Simulation summary

AlGaSb2 (010) surface (Cm), 8.4-Å-thick slab
functional: DFT (LDA)
DOS within ~0.2 eV of EF: 0.443 states/eV per atom

Sn2CuAu (010) surface (Imm2), 16.0-Å-thick slab
functional: PW91
DOS within ~0.2 eV of EF: 0.451 states/eV per atom